First-principles data

Crystal	Space group	System	Method	Remark	Result
RhAl (CsCl prototype), Σ3 (112)[1-10] symmetric tilt grain boundary, Cu on Rh site	-	substituting for Rh 1.4 Å from the boundary plane, one solute atom per 0.87 nm²	DFT (r2SCAN)	not checked against measurements	segregation energy relative to a substitutional site in bulk RhAl (negative = favorable segregation) -0.75 eV
decomposition of adsorbed CH2CHCHCHCHCHCC to adsorbed CHCHCHCC and adsorbed CH2CHCH on the Cu(111) surface	-	-	optB88-vdW//rev-vdW-DF2	not checked against measurements	reaction energy with each species adsorbed separately 1.54 eV
clean monoclinic HfO2(001) surface	-	etch step SF6(g) → 2 F (each on 2 Hf) + SF4 (on 1 O) (SF6 breaking its S-F bond), 1.06 nm² cell	r2SCAN+rVV10	the surface is metastable, as it has a lower form	F-S separation at the saddle point (bond broken in the reaction) 2.27 angstrom; lower-bound estimate of the imaginary harmonic frequency at the transition state 229 cm^-1
cubic rocksalt (B1) AlN with zinc and vanadium substituting 4.17% and 2.08% of the cations, respectively	-	stress-free, one quasi-random Al45Zn2VN48 cell	r2SCAN+rVV10	this method missed its lab check	E − Ewz 314.4 meV per formula unit
bare α-quartz SiO2(0001), closed by siloxane bridges	-	etch step (*O)4Si + HF(g) + H2O(g) → (*O)3SiF + *OH + H2O(g) (HF breaking the Si-O back bond, with H2O as the proton's relay), 1.44 nm² cell	rev-vdW-DF2//r2SCAN+rVV10	not checked against measurements	combined adsorption energy E_ads of both molecules in the pre-reaction complex (negative if favourable) -0.75 eV; rxn energy (sep. reactants → sep. products, best site found) -1.07 eV
alpha-germanium	-	magnesium on a lattice site, in its lowest form at each charge	DD-r2SCAN	-	lowest principal value of the defect elastic dipole, q = -1, Fermi energy at the valence-band maximum (expansion positive) 0.5 eV; intermediate principal value of the elastic dipole tensor (positive = expansive) for charge state -1, Fermi level at the VBM 7.4 eV; largest elastic dipole eigenvalue at charge -1, Fermi energy at the valence-band maximum (positive if the lattice expands) 7.4 eV
amorphous InGaZnO4	-	O atom (bonded to 1 Ga and 2 Zn; to 1 Ga and 3 Zn without the defect; 3.80 Å from the defect) at interstitial H (charge -1; as a hydroxyl; nearest metals Zn at 2.2 Å, Ga at 2.4 Å, Ga at 2.6 Å, In at 2.7 Å and Ga at 3.1 Å)	DFT (r2SCAN)	not checked against measurements; a learned potential made the glass; the structure isn't a minimum in HSE06; metals trap two of the electrons, and in HSE06 such forms are almost never as stable as charge +1; includes a lasting rearrangement of the glass; without the cell's charged background, about 0.2 eV higher per unit of positive charge; with the core hole its sign may differ	initial-state O 1s core-level shift (CLS) from the mean O binding energy in the defect-free film -0.47 eV; O 1s binding energy shift in the initial-state approximation, relative to the same atom without the defect -0.65 eV
amorphous Si2N2O with 1.7 NH2, 3.4 OH and 3.4 NH per nm²	-	MoCl5 adsorbed on a full inhibitor layer of (dimethylamino)trimethylsilane (bound by SiMe3(NMe2) + H* → SiC3H9* + C2H7N; 2.5 per nm²), 1.18 nm² cell	transition-state theory on r2SCAN+rVV10	not checked against measurements; one patch of a glass that a learned potential made; the slab has a lower form; with estimated vibrations	log10 of the rate constant for non-dissociative desorption in s⁻¹ at 250 °C 12.3
short-circuited CoSi2(001)/HfO2(001)/CoSi2(001) capacitor with a ferroelectric Pca2_1 film and Co-terminated electrodes	-	8 cation planes thick, fluorite-type CoSi2 strained to fit the film, abrupt single-domain model, polarization counted from cubic fluorite	r2SCAN+rVV10	not checked against measurements; the electrode is strained by up to 5.6%	Pz(film center)/Pz(bulk) 123 %
Ti-site-substituted SrTiO3 in the perovskite structure (1 Zr per 4 f.u.)	-	(111) film at -2% biaxial strain, space group P1	r2SCAN+rVV10	not checked against measurements; for one orientation of the dopants	ECN of Zr 6; max. Zr displacement from ideal site 0.02 angstrom; avg. bond distance for Ti 1.942 angstrom; shortest nearest-neighbour bond length at Ti sites 1.868 angstrom; ECN of Ti 5.9; max. Ti displacement from ideal site 0.09 angstrom
wurtzite AlN doped with Ca on 12.5% of cation sites and charge-compensated by vacancies on 4.17% of the N sites	-	stress-free, one quasi-random Al42Ca6N46 cell	r2SCAN+rVV10	-	crystal density 3.187 g/cc; effective IR-active phonon frequency for E ⊥ c 578 cm^-1; effective polar phonon frequency along c 518 cm^-1
the gas-phase dissociative ionization e⁻ + CF3OCH3 → CF3⁺ + OCH3 + 2 e⁻	-	parent molecule: methyl trifluoromethyl ether	B2GP-PLYP-D3(BJ)//ωB97X-D3(BJ)	this method's mean absolute error is over its lab check's limit	thermochemical threshold Eth(0 K) 13.43 eV
gaseous GaMe3(py)	-	py: pyridine	PBE0-D3(BJ)	-	r(Ga-C) between the central atom and the ligand 1.984 angstrom; r(Ga-N) between the central atom and the ligand 2.160 angstrom; IAO atomic charge at the Ga centre 0.83 e; Bader charge of the central Ga atom 1.38 e
isolated Cu_ad on Cl:Si(100)-(2×1) (one Si–Cl bond per dimer atom)	-	unreacted with the surface	rev-vdW-DF2	the same calculation in r2SCAN+rVV10 missed its lab check; an atom lies within the surface	single-atom adsorption strength relative to the gas-phase atom (higher = more strongly bound) 1.75 eV
anatase titania	I41/amd, tetragonal	substitutional copper impurity at the titanium site, in its lowest form at each charge	hybrid DFT (HSE06)	not checked against measurements	(-1/-2) double acceptor level above the valence band 1.67 eV; d(ET − EV)/dp, -1/-2 level 26 meV/GPa; pressure coefficient of EC − ε(-1/-2) -27 meV/GPa
GaN (space group P63mc) with 2.08% Ge occupancy of the Ga sites (9.2×10²⁰ Ge atoms per cm³)	-	periodic array of neutral dopants, at the undoped r2SCAN lattice, no spin-orbit coupling	HSE06 on r2SCAN geometries	not checked against measurements	εF − εc for rigid undoped-host bands at matched electron concentration 1.159 eV; Fermi-level density of states N(EF) for the same number of electrons in rigid host bands 1.6e+21 per eV per cm³
ZrO2:(Ga,Ta) in the polar Pca2₁ phase, on 12.5% and 12.5% of cation sites respectively	-	stress-free, one quasi-random Zr24Ga4Ta4O64 cell, single domain, axis 1 the long one and 3 along the polarization as counted from fluorite	r2SCAN+rVV10	linear only in small strains	clamped-ion elastic constant C33 446 GPa
TiAl (titanium monoaluminide)	P4/mmm, tetragonal	L10 structure	DFT (r2SCAN)	-	a-axis length 3.975 angstrom; c-axis lattice parameter 4.062 angstrom
NiAl (nickel monoaluminide)	Pm-3m, cubic	substitutional copper impurity at the nickel site	DFT (r2SCAN)	not checked against measurements	Cu impurity formation energy, referenced to bulk Cu and bulk Ni 0.76 eV
solid W(C16H20)(Me)2 (C16H20 has SMILES CC(C)(c1ccc[cH-]1)C(C)(C)c1ccc[cH-]1)	-	molecular crystal, space group P21/c, 4 formula units per primitive cell	rev-vdW-DF2	-	mean W–C bond distance 2.297 angstrom; shortest intermolecular hydrogen–hydrogen contact distance 2.04 angstrom; intermolecular d_min(C···H) 2.67 angstrom; shortest intermolecular carbon–carbon contact distance 3.33 angstrom
wurtzite AlN containing 8.33 at.% indium relative to total cations	-	(0001) film at -3% biaxial strain, one quasi-random Al44In4N48 cell, single domain	DFT-PBEsol	not checked against measurements	piezoelectric constant e33 1.01 C m⁻²; piezoelectric constant e31 -0.79 C m⁻²; piezoelectric constant e15 -0.57 C m⁻²; e31,f -1.06 C m⁻²
N_O in amorphous In-Zn oxide (In:Zn = 1:1)	-	-	HISS	a learned potential made the glass; not checked against measurements, and a related check on crystals missed	RMS deviation of the O vacancy filling reaction energy from its site average (source ½N2, q = 0 unfilled and -1 filled, electron chemical potential at the CBM) 0.41 eV; RMS deviation of the O vacancy filling reaction energy from its site average (source ½N2, q = +2 unfilled and -1 filled, electron chemical potential at the CBM) 0.64 eV
WO on tetragonal WSi2(112) with Si termination	-	-	rev-vdW-DF2	-	nearest-neighbour W_ads–Si_surf distance 2.52 angstrom; shortest bond from adsorbate W to surface W 3.28 angstrom; W-O bond length of the adsorbed species 1.73 angstrom
S + Mn system (two neutral atoms in free space)	-	lowest electronic state found, spin-unrestricted	scalar-relativistic r2SCAN	-	total spin squared ⟨S²⟩ at an interatomic distance of 1.8 Å 8.81